Computed values

Task: estimate the PBEsol + SOC result for Pt2CuIn (P4/mmm).
Answer: unscreened plasma energy ħω_pl 4.7 eV, RMS Fermi speed 0.69 ×10⁶ m/s, ħω_ln 11 meV, ħω̄_2 13 meV, electron-phonon coupling constant λ times mean square phonon energy 27 meV² and median phonon energy weighted by α²F(ω)/ω 12 meV

Task: estimate the DFT-r2SCAN result for ZnTi4N3 (P63/mmc).
Answer: unscreened plasma energy ħω_pl 3.1 eV, RMS Fermi speed 0.28 ×10⁶ m/s, N(E_F) for both spins 0.53 per eV per atom, λ_ep 0.73, transport electron-phonon coupling constant 0.80 and phonon energy at which the cumulative transport electron-phonon coupling reaches half its total 18 meV

Q: What does DFT-r2SCAN give for SmIrIn2 (Cmcm)?
A: The ħω_p,a is 4.1 eV, the ħω_p,b is 3.7 eV and the c-axis plasma frequency is 4.5 eV.

Task: estimate the DFT-PBEsol result for NpB12 (neptunium dodecaboride) (Fm-3m).
Answer: ħω_p (majority spin) 1.2 eV, density of states at the Fermi energy in the majority spin channel 0.54 per eV per atom, majority-spin electron–phonon coupling constant λ 0.056, spin-resolved λ_tr for the majority channel 0.079, ħω_p (minority spin) 3.4 eV and N(E_F) for minority spin 0.086 per eV per atom

Q: What does PBEsol + SOC give for Sc2AsTe (R-3m)?
A: The unscreened plasma energy ħω_pl is 3.9 eV, the RMS Fermi speed is 0.53 ×10⁶ m/s, the N(E_F) for both spins is 0.46 per eV per atom, the λ_ep is 0.25, the transport electron-phonon coupling constant is 0.30 and the phonon energy at which the cumulative transport electron-phonon coupling reaches half its total is 23 meV.

Q: What does DFT-r2SCAN give for Ru2Al3 (I4/mmm)?
A: The ħω_p,a is 4.9 eV and the c-axis plasma frequency is 3.1 eV.

Task: estimate the DFT-r2SCAN result for MoNiP2 (P63/mmc).
Answer: unscreened plasma energy ħω_pl 3.4 eV, RMS Fermi speed 0.48 ×10⁶ m/s, N(E_F) for both spins 0.26 per eV per atom, λ_ep 0.25, transport electron-phonon coupling constant 0.25 and phonon energy at which the cumulative transport electron-phonon coupling reaches half its total 20 meV

Q: What does DFT-r2SCAN give for YNi2Ge2 (I4/mmm)?
A: The ħω_p,a is 4.5 eV and the c-axis plasma frequency is 5.7 eV.

Task: estimate the PBEsol + SOC result for Ta4WMo (P4/mmm).
Answer: unscreened plasma energy ħω_pl 6.7 eV, RMS Fermi speed 0.55 ×10⁶ m/s, ħω_ln 14 meV, ħω̄_2 17 meV, electron-phonon coupling constant λ times mean square phonon energy 160 meV² and median phonon energy weighted by α²F(ω)/ω 16 meV

Task: estimate the PBEsol + SOC result for Hf4AlSnC2 (P-6m2).
Answer: ħω_p,a 4.4 eV and c-axis plasma frequency 3.0 eV

Task: estimate the PBEsol + SOC result for LaMg2Sb2 (P-3m1).
Answer: unscreened plasma energy ħω_pl 3.2 eV, RMS Fermi speed 0.51 ×10⁶ m/s, ħω_ln 10 meV, ħω̄_2 13 meV, electron-phonon coupling constant λ times mean square phonon energy 60 meV² and median phonon energy weighted by α²F(ω)/ω 9.8 meV

Task: estimate the DFT-r2SCAN result for Ta3Ni2Si (Fd-3m).
Answer: unscreened plasma energy ħω_pl 1.6 eV, RMS Fermi speed 0.14 ×10⁶ m/s, ħω_ln 12 meV, ħω̄_2 16 meV, electron-phonon coupling constant λ times mean square phonon energy 140 meV² and median phonon energy weighted by α²F(ω)/ω 13 meV

Q: What does PBEsol + SOC give for YRhSn (P-62m)?
A: The ħω_p,a is 2.6 eV and the c-axis plasma frequency is 4.1 eV.

Q: What does DFT-r2SCAN give for TbPdGa (Pnma)?
A: The unscreened plasma energy ħω_pl is 3.8 eV, the RMS Fermi speed is 0.45 ×10⁶ m/s, the ħω_ln is 9.0 meV, the ħω̄_2 is 12 meV, the electron-phonon coupling constant λ times mean square phonon energy is 76 meV² and the median phonon energy weighted by α²F(ω)/ω is 9.4 meV.

Task: estimate the PBEsol + SOC result for HfPdPtAu (I-4m2).
Answer: ħω_p,a 4.2 eV and c-axis plasma frequency 5.4 eV

Q: What does DFT-r2SCAN give for Nb2CTeSe (P3m1)?
A: The unscreened plasma energy ħω_pl is 1.9 eV, the RMS Fermi speed is 0.37 ×10⁶ m/s, the N(E_F) for both spins is 0.19 per eV per atom, the λ_ep is 0.31, the transport electron-phonon coupling constant is 0.32 and the phonon energy at which the cumulative transport electron-phonon coupling reaches half its total is 18 meV.

Task: estimate the DFT-r2SCAN result for Cu2PSe4 (I-42m).
Answer: ħω_p,a 2.4 eV and c-axis plasma frequency 2.4 eV

Task: estimate the DFT-r2SCAN result for Pd7Se4 (P21212).
Answer: ħω_p,a 2.0 eV, ħω_p,b 2.2 eV and c-axis plasma frequency 2.7 eV

Task: estimate the DFT-r2SCAN result for LaPdGe2 (Cmcm).
Answer: ħω_p,a 5.0 eV, ħω_p,b 3.0 eV and c-axis plasma frequency 4.9 eV

Task: estimate the DFT-r2SCAN result for Y2B3C2 (Cmmm).
Answer: unscreened plasma energy ħω_pl 4.7 eV, RMS Fermi speed 0.59 ×10⁶ m/s, N(E_F) for both spins 0.30 per eV per atom, λ_ep 0.53, transport electron-phonon coupling constant 0.56 and phonon energy at which the cumulative transport electron-phonon coupling reaches half its total 46 meV

Q: What does DFT-r2SCAN give for ScCu2Si2 (I4/mmm)?
A: The unscreened plasma energy ħω_pl is 4.5 eV, the RMS Fermi speed is 0.75 ×10⁶ m/s, the ħω_ln is 23 meV, the ħω̄_2 is 29 meV, the electron-phonon coupling constant λ times mean square phonon energy is 150 meV² and the median phonon energy weighted by α²F(ω)/ω is 22 meV.

Q: What does DFT-r2SCAN give for MgB (R-3m)?
A: The unscreened plasma energy ħω_pl is 5.8 eV, the RMS Fermi speed is 0.83 ×10⁶ m/s, the N(E_F) for both spins is 0.23 per eV per atom, the λ_ep is 0.40, the transport electron-phonon coupling constant is 0.27 and the phonon energy at which the cumulative transport electron-phonon coupling reaches half its total is 58 meV.

Q: What does PBEsol + SOC give for C15 HfW2 (Fd-3m)?
A: The unscreened plasma energy ħω_pl is 4.7 eV, the RMS Fermi speed is 0.60 ×10⁶ m/s, the ħω_ln is 17 meV, the ħω̄_2 is 18 meV, the electron-phonon coupling constant λ times mean square phonon energy is 66 meV² and the median phonon energy weighted by α²F(ω)/ω is 18 meV.

Task: estimate the DFT-r2SCAN result for YRh3C (Pm-3m).
Answer: unscreened plasma energy ħω_pl 2.0 eV, RMS Fermi speed 0.47 ×10⁶ m/s, N(E_F) for both spins 0.09 per eV per atom, λ_ep 0.12, transport electron-phonon coupling constant 0.10 and phonon energy at which the cumulative transport electron-phonon coupling reaches half its total 15 meV